Simulation summary

DFT (r2SCAN) gives ordered Fe₂In₀.₅Ga₀.₅ [P-3m1] (1/1 superlattice) a C13 of 78.70 GPa, a C33 of 242.6 GPa, a C44 of 58.97 GPa, a maximum spin magnetic moment on a single atom of 2.697 μ_B, a μ_orb of the most magnetic element of 0.049 μ_B and a ν (Hill average) of 0.323.
DFT-PBEsol gives Ca2SiGeO6 [R-3m] (2 + 2 superlattice) a formation enthalpy of -2.65 eV per atom.
HSEsol gives LaPtGe₂ [Cmcm] a calculated bandgap of 0.00 eV.
WC gives Ca₄CdSnPb [R-3m] (2/2 superlattice) a formation enthalpy of -0.60 eV per atom.
DFT-PBEsol predicts that LaPdGa2Ge [Imm2] has a volume of 19.0 Å³ per atom.
hybrid DFT (HSE06) gives a 2D form of PbSnSe₂ a calculated minimum direct band gap of 1.454 eV.
DFT-PBEsol gives Fe₃Ni [C2/m] a volume of 10.8 Å³ per atom.
hybrid DFT (HSE06) predicts that Ru2Ge [Pnma] (remark: doubtful: it includes the strain energy of another functional's geometry) has a formation enthalpy of -0.20 eV per atom.
PET-OMAD-S (machine-learned potential) predicts that ordered IrSi₀.₅Ge₀.₅P [Pm] (1/1 superlattice) has a volume of 15.3 Å³ per atom.
DFT-PBEsol gives Ca₄Co₃Ir₃Pb₂ [R-3m] (1/1 superlattice) a density of electronic states g(E) within roughly 0.4 eV on either side of the Fermi level of 1.021 states/eV per atom, a degree of spin polarisation around EF of -33.37 % and a maximum spin magnetic moment on a single atom of 1.217 μ_B.
hybrid DFT (HSE06) predicts that Cr₃Sn [P6₃/mmc] has a density of electronic states g(E) within roughly 0.4 eV on either side of the Fermi level of 0.404 states/eV per atom.
SevenNet-0 (machine-learned potential) predicts that Zr₆Ga₂CN [C2/m] (1/1 superlattice) has a volume of 17.6 Å³ per atom.
MS-PBEl predicts that MnRuAs₂P₂ [P2/m] (1/1 superlattice) has a density of electronic states g(E) within roughly 0.4 eV on either side of the Fermi level of 0.263 states/eV per atom, a degree of spin polarisation around EF of -76.23 % and a maximum spin magnetic moment on a single atom of 1.204 μ_B.
WC predicts that Cr2Co2SiGe [P-6m2] (1 + 1 superlattice) has a density of electronic states g(E) within roughly 0.4 eV on either side of the Fermi level of 1.094 states/eV per atom, a degree of spin polarisation around EF of 26.14 % and a maximum spin magnetic moment on a single atom of 1.379 μ_B.
EV93 predicts that Ru2SiGe [R-3m] (2 + 2 superlattice) has a density of electronic states g(E) within roughly 0.4 eV on either side of the Fermi level of 0.190 states/eV per atom.
WC predicts that NiZnGa [P42/mmc] has a formation enthalpy of -0.29 eV per atom.